Computed values

compound & space group & case & method & result \\
\hline
AlB2-type ErSi$_{2}$ & - & -2% [0001] uniaxial strain & MACE-MPA-0 (machine-learned potential) & energy relative to the unstrained cell 2.984 meV/atom; uniaxial stress, positive in tension -2.543 GPa \\
HfZrO$_{4}$ & No. 65 & -1.6% [001] uniaxial strain & DFT-PBEsol & energy relative to the unstrained cell 3.945 meV/atom; uniaxial stress, positive in tension -6.176 GPa \\
Y$_{2}$GeSiO$_{7}$ & No. 12 & -3% [100] uniaxial strain, lateral dimensions fixed & PET-OMAD-S (machine-learned potential) & energy relative to the unstrained cell 8.543 meV/atom; uniaxial stress, positive in tension -6.881 GPa \\
HfSn$_{2}$GeO$_{8}$ & No. 47 & (100)-plane biaxial strain: -0.8% & DFT-PBEsol & energy relative to the unstrained cell 1.544 meV/atom; mean in-plane stress, positive in tension -2.684 GPa \\